Experimentally, Li2O2 (P63/mmc) has a formation enthalpy of -634.3 kJ/mol, or -1.644 eV/atom (298.15 K). When hexagonal Li2O2 in No. 189 is calculated with r²SCAN, the formation energy is -1.5 eV/atom.